| Compound | Case | Theory | Remark | Result |
|---|---|---|---|---|
| hcp Ru(0001) with a thin melt-quenched TiN overlayer | 43×10¹⁸ atoms/m² layer, arithmetic mean of 2 samples, lateral supercell area 101 Å² | PBEsol + Boltzmann transport | the same calculation in r2SCAN missed its lab check; a learned potential made the layer; so thin a layer can crystallize, which makes the result depend on the cell | degree of diffuse electron scattering, 1 - p (0 when purely specular) 0.675; dρ/d(1/t) per surface in the thick-film limit 4.85 μΩ cm nm |
| Al-terminated C2/m CuAl(001) with 8.2 O atoms per nm², deposited at random and annealed | mean of 2 samples, cut with its top layer 0.22 Å above the next (Al) layer, termination variant 1, 146 Å² surface cell, cell with β = 125° | r2SCAN + Boltzmann transport | this method missed its lab check on pure metals; the bare face reconstructs in this cell | degree of diffuse electron scattering, 1 - p (0 when purely specular) 0.821; current-direction-averaged slope of film resistivity versus inverse thickness per surface, thick-film limit 19.26 μΩ cm nm; thickness-normalized surface resistivity contribution, Δρ·t per surface, thick film, [010] current direction 15.56 μΩ cm nm; thickness-normalized surface resistivity contribution, Δρ·t per surface, thick film, [100] current direction 22.95 μΩ cm nm |
| hcp Ru(10-10) with 4.3 Cl atoms per nm², deposited at random and annealed | mean of 2 samples, cut with its top layer 0.78 Å above the next, 92 Å² surface cell | PBEsol + Boltzmann transport | the same calculation in r2SCAN missed its lab check | degree of diffuse electron scattering, 1 - p (0 when purely specular) 0.709; current-direction-averaged slope of film resistivity versus inverse thickness per surface, thick-film limit 4.81 μΩ cm nm; thickness-normalized surface resistivity contribution, Δρ·t per surface, thick film, [1-210] current direction 6.16 μΩ cm nm; thickness-normalized surface resistivity contribution, Δρ·t per surface, thick film, [0001] current direction 3.46 μΩ cm nm |
| Al-terminated D022 Al3Nb(101) with a flat, clean surface | terminated with the top layer 0.88 Å above the next ((Nb)) layer, (1×1) surface cell | LAK + Boltzmann transport | the same calculation in r2SCAN missed its lab check on pure metals | degree of diffuse electron scattering, 1 - p (0 when purely specular) 0.462; current-direction-averaged slope of film resistivity versus inverse thickness per surface, thick-film limit 72.58 μΩ cm nm; thickness-normalized surface resistivity contribution, Δρ·t per surface, thick film, [010] current direction 41.54 μΩ cm nm; thickness-normalized surface resistivity contribution, Δρ·t per surface, thick film, [10-1] current direction 103.43 μΩ cm nm; diffuse scattering fraction 1 - p before relaxation (0 for specular scattering) 0.461; (ρ_film − ρ0)·t/2 for a thick film with two identical, totally diffuse surfaces 157.07 μΩ cm nm |
| Al-terminated C15 Al2Sc(111) with a flat, clean surface | terminated with the top layer 1.64 Å above the next ((Sc)) layer, (1×1) surface cell | LAK + Boltzmann transport | the same calculation in r2SCAN missed its lab check on pure metals | degree of diffuse electron scattering, 1 - p (0 when purely specular) 0.520; dρ/d(1/t) per surface in the thick-film limit 13.73 μΩ cm nm; diffuse scattering fraction 1 - p before relaxation (0 for specular scattering) 0.517; (ρ_film − ρ0)·t/2 for a thick film with two identical, totally diffuse surfaces 26.42 μΩ cm nm |
| CsCl-type IrAl(110) with an ordered adlayer of one H atom per primitive surface cell | single primitive cell in the surface plane, no lateral supercell | r2SCAN + Boltzmann transport | this method missed its lab check on pure metals; the layer's order was imposed; the layer has no moiré or disorder to scatter from | degree of diffuse electron scattering, 1 - p (0 when purely specular) 0.270; current-direction-averaged slope of film resistivity versus inverse thickness per surface, thick-film limit 11.73 μΩ cm nm; thickness-normalized surface resistivity contribution, Δρ·t per surface, thick film, [001] current direction 2.19 μΩ cm nm; thickness-normalized surface resistivity contribution, Δρ·t per surface, thick film, [1-10] current direction 21.00 μΩ cm nm |
| CsCl-type ScAl(110) with one adsorbed C atom per cell | 128 Å² surface cell | LAK + Boltzmann transport | the same calculation in r2SCAN missed its lab check on pure metals; the bare face reconstructs in this cell; includes a change of the whole surface's reconstruction | degree of diffuse electron scattering, 1 - p (0 when purely specular) 0.280; current-direction-averaged slope of film resistivity versus inverse thickness per surface, thick-film limit 10.75 μΩ cm nm; thickness-normalized surface resistivity contribution, Δρ·t per surface, thick film, [001] current direction 10.32 μΩ cm nm; thickness-normalized surface resistivity contribution, Δρ·t per surface, thick film, [1-10] current direction 11.16 μΩ cm nm; cross section for diffuse scattering per defect 30.9 Å²; defect-induced increase in the resistivity-thickness product, scaled to a defect density of 1 nm⁻² 11.88 μΩ cm nm |
| CsCl-type RuAl(110) with one adsorbed N atom per cell | 101 Å² surface cell | PBEsol + Boltzmann transport | the same calculation in r2SCAN missed its lab check on pure metals | degree of diffuse electron scattering, 1 - p (0 when purely specular) 0.610; current-direction-averaged slope of film resistivity versus inverse thickness per surface, thick-film limit 6.63 μΩ cm nm; thickness-normalized surface resistivity contribution, Δρ·t per surface, thick film, [001] current direction 2.48 μΩ cm nm; thickness-normalized surface resistivity contribution, Δρ·t per surface, thick film, [1-10] current direction 10.79 μΩ cm nm; cross section for diffuse scattering per defect 19.2 Å²; defect-induced increase in the resistivity-thickness product, scaled to a defect density of 1 nm⁻² 2.08 μΩ cm nm |